Simulation summary

compound & space group & case & functional & remark & work function [eV] \\
\hline
Al₆Zn₃La₂ & P6̄2m, No. 189 & (101̄0)-oriented surface, film 20.1 angstroms in thickness & r²SCAN+SOC & - & 3.70 \\
RuTaZr & I4mm, No. 107 & (1 1 0)-oriented surface, film 11.3 angstroms in thickness & r²SCAN+SOC & - & 4.06 \\
Ga₂Ba₃ & C2/c, No. 15 & (1 1 0)-oriented surface, film 6.1 angstroms in thickness & optPBE-vdW & - & 2.48 \\
Fe5As & Cmmm & (010) surface, 17.8 Å film & PBEsol & - & 5.14 \\
TaSi & P2₁3, No. 198 & (0 0 1)-oriented surface, film 5.0 angstroms in thickness & HSE06 & - & 3.94 \\
AgPd₂Ca₂ & Immm, No. 71 & (1 0 0)-oriented surface, film 4.5 angstroms in thickness & r2SCAN & doubtful & 3.33 \\
Pd₃Pt₂Fe₄ & C2/m, No. 12 & (1 0 0)-oriented surface, film 8.0 angstroms in thickness & LDA & - & 4.94 \\
FeTi₂ & I4/mmm, No. 139 & (1 1 0)-oriented surface, film 8.3 angstroms in thickness & HSE12 & - & 4.22 \\
Ru₅Nb₄Ta & P4/m, No. 83 & (1 0 1)-oriented surface, film 11.2 angstroms in thickness & HISS & - & 3.74 \\
SrMg2Au4Al & R-3m & (10-10) surface, 5.2 Å film & HSE06 & - & 3.59 \\
Pt₂CoO₆ & P3̄1m, No. 162 & (101̄0)-oriented surface, film 13.2 angstroms in thickness & r2SCAN & - & 5.63 \\
NiTi₃ & Cmcm, No. 63 & (0 0 1)-oriented surface, film 8.2 angstroms in thickness & HSE12s & - & 3.83 \\